Task: estimate the DFT (r2SCAN) result for SrK2GeCl6 (R3).
Answer: enthalpy of formation -2.0 eV atom⁻¹